First-principles data

According to DFT (r2SCAN), CrMoRu [Imma] has an E_f of 0.31 eV/atom.

At the DFT-PBEsol level, B₁₂AsP [R3m, rhombohedral] shows an ε(0) of 8.0.

At the DFT-PBEsol level, GaBP₂ [P3m1, trigonal] ((101̄0) in-plane biaxial strain of +1.6%) shows a calculated band gap of 0.00 eV.

According to DFT (r2SCAN), K₂BaTa₂O₇ [I4/mmm, tetragonal] (at 16 GPa) (remark: without LO-TO splitting) has an ω_max(Γ) of 886 1/cm.

At the OFR2 level, Tl₂AgRhH₆ [P3̄m1, trigonal] shows an E_f of 0.06 eV/atom.

At the DFT-PBEsol level, NbW2CN2 [Cm] shows a cell volume per atom of 10.3 Å^3/atom.

According to HISS+SOC, ordered HfZrCo₂Zn₀.₅Cd₀.₅ [C2, monoclinic] has a calculated band gap of 0.00 eV.

According to PET-MAD-S 1.6 (machine-learned potential), Zr₃Cu₄Ga₂ [P6̄2m, hexagonal] has an E_f of -0.41 eV/atom.